{"formula": "orthorhombic BeCd4Te5", "sg": "Imm2", "xc": "r2SCAN with spin-orbit coupling", "Rashba parameter at the conduction band minimum (r2SCAN) [eV Å]": 0.12, "uniaxial spin fraction at the CB edge (r2SCAN) [%]": 93, "overall single-axis fraction of the CBM spin texture (r2SCAN) [%]": 93, "valley splitting Δv of the valence band edge at the r²SCAN level [meV]": 0.000}